DFT results

Y3As2Bi in P-3m1 | r2SCAN | density of states within about 0.4 eV of the Fermi energy 0.153 states/eV per atom
Al2Te3 in I41md | GLLB-SC | calculated band gap 3.06 eV [experiment: Al2Te3 (phase not stated): band gap = 2.5 eV]
La4ZnAg2In in R-3m | PET-MAD-S 1.6 (machine-learned potential) | single-crystal elastic constant C44 11.70 GPa | Poisson's ratio ν_H in the Hill approximation 0.383 | v_L (polycrystal) 3.073 km/s | transverse elastic wave velocity in the polycrystal 1.339 km/s | Debye temperature Θ_D from the average sound velocity 148.4 K
RuCoIr6 in P4/mmm | r2SCAN (remark: doubtful: a missing or small moment may come from starting with too little spin, or none) | density of states within about 0.4 eV of the Fermi energy 1.014 states/eV per atom
MnCo3Pt2Ni2 in P-4m2 | r2SCAN (remark: without LO-TO splitting) | top zone-centre optical mode 248 cm⁻¹
C10H12N2O8Te2 in P-1 | MS2 (remark: doubtful: it includes the strain energy of another functional's geometry) | formation energy per atom -0.29 eV/atom
K2NaUI6 in Fm-3m | r2SCAN (remark: doubtful: it includes the strain energy of another functional's geometry) | formation energy per atom -1.50 eV/atom
ZnBr2 in P-3m1 | BEEF-vdW | single-crystal elastic constant C33 19.23 GPa | single-crystal elastic constant C44 2.90 GPa | Poisson's ratio ν_H in the Hill approximation 0.349
HfZrPdS6 in P1, (010) plane strained biaxially by +1% | HSE06+D3 | calculated band gap 1.54 eV
In5AlN3As3 in P3m1, +4.5% shear strain between [0001] and [11-20] | HSE06 | calculated band gap 0.00 eV
Ag6Si2O7 (silver disilicate) in P2/c, +3% axial strain in the [010] direction | r2SCAN | calculated lowest direct band-gap energy E_dir 0.810 eV
HfRh4Cu2Si in P4/mmm | PBEsol | formation energy per atom -0.60 eV/atom